Simulation summary

formula & space group & functional & computed E$_g$^dir [eV] \\
\hline
monoclinic Rb$_2$PbSn & C2/c & DFT-HSE06 & 1.12 \\